formula & method & remark & result \\
\hline
a-Si0.66B0.24P0.1Ox & r²SCAN with HSE06's shift & a learned potential made the glass & computed Tauc band gap 8.15 eV; refractive index at 633 nm 1.472 \\
a-Ge–Te–Se (33 at.% Ge, 10.7 at.% Te and 56.3 at.% Se) & r²SCAN+D3 & a learned potential made the glass & ΔE_form -0.148 eV atom⁻¹ \\
Co–B–P metallic glass (69 at.% Co, 15 at.% B and 16 at.% P) & r²SCAN & a learned potential made the glass & density ρ 7.821 g/cm³; average coordination number 11.5; average bond length 2.401 Å; per-atom formation energy -0.114 eV atom⁻¹ \\
a-Ti0.33Nb0.31Si0.3Ta0.06Ox & r²SCAN & a learned potential made the glass & static dielectric constant 13.3 \\
amorphous Zn70Sn21Hf9 oxide & r²SCAN with HSE06's shift & a learned potential made the glass & refractive index at 633 nm 2.051 \\
a-Si0.55B0.24P0.21Ox & r²SCAN+rVV10 & a learned potential made the glass & density ρ 2.210 g/cm³; E-modulus 53.0 GPa; average cation coordination 3.79; average bond length 1.554 Å; per-atom formation energy -2.70 eV atom⁻¹ \\
a-Sn–Ge–Se (15 at.% Sn, 21 at.% Ge and 64 at.% Se) & r²SCAN+rVV10 & a learned potential made the glass & density ρ 4.614 g/cm³; E-modulus 19.5 GPa; average coordination number 2.74; average bond length 2.507 Å; per-atom formation energy -0.259 eV atom⁻¹ \\
a-Si–Te–Se–S (24 at.% Si, 45 at.% Te, 8 at.% Se and 23 at.% S) & r²SCAN with HSE06's shift & a learned potential made the glass & refractive index at 1550 nm 2.809 \\